CuZn3O(PO4)2 (space group C2/m), (11-1) surface, ending in O over O (out of ZnO), Zn (out of ZnO) and P
functional: DFT-r2SCAN
moment within spheres of topmost atoms (Cu): 0.65 μB